According to PBEsol on HSE06 geometries, Sn on Si's site next to interstitial Cr in diamond cubic Si (space group Fd-3m) (charge +1, spin 5/2, about C2v symmetry, nucleus: Cr with 9 Si at 2.48 to 2.78 Å and 1 Sn at 2.84 Å, part of the defect and with the most spin) (remark: not checked against measurements) has a C_Q(⁵³Cr) of 0.57 MHz.

According to LAK on r2SCAN geometries, an In atom (with a share of the trapped electrons; neighbours O at 2.14, 2.22, 2.23, 2.25 and 2.42 Å; nearest metal Ga at 2.64 Å; 2.36 Å from the defect) at an O vacancy holding one H (charge -1; as H on metal; the missing O was bonded to 3 In and 1 Ga; nearest metals Ga at 1.5 Å, In at 2.4 Å, In at 2.4 Å, In at 2.5 Å and Ga at 3.6 Å) in indium gallium oxide (amorphous, 1 In per 1 Ga) (remark: such values missed their lab check, which had only other elements; a learned potential made the glass; it may ionize in a larger cell; metals trap two of the electrons, and in HSE06 such forms are almost never as stable as charge +1; the sign means little, as η is near 1) has a QCC C_Q for In-115 of -367 MHz and an asymmetry η_Q of the quadrupole coupling tensor of 0.91.

At the HSE06 level, Cd on Si's site in zinc-blende SiGe (space group F-43m) (an ordered alloy, charge 0, spin 1, about C3v symmetry, nucleus: Si with 4 Ge at 2.40 Å, 5.96 Å from the atom with the most spin, mean of 6 alike) (remark: the ground state is unsure; probably depends on the cell's size) shows an integrated spin magnetization in the atom's Voronoi volume of 0.017 electrons, a l = 0 projected spin population in the atom's PAW sphere of 0.001 electrons, a l = 1 component of the spin population in the atom's PAW sphere of 0.007 electrons and a d-projected spin magnetization within the atom's PAW sphere of 0.001 electrons.

According to PBEsol on r2SCAN+rVV10 geometries, a short-circuited TiN(111)/Hf0.5Zr0.5O2(001)/TiN(111) capacitor with a polar Pca2_1 film and Ti-terminated electrodes (8 cation planes thick, ordered alloy, rock-salt TiN strained to fit the film, abrupt single-domain model, polarization counted from cubic fluorite, with 1/2 O removed and 1/2 F added for each outermost cation at its top interface, polarized away from the top interface) (remark: not checked against measurements; the film became distorted at an interface) has an out-of-plane electric field E_z inside the film (negative if antiparallel to P) of -2.6 MV/cm.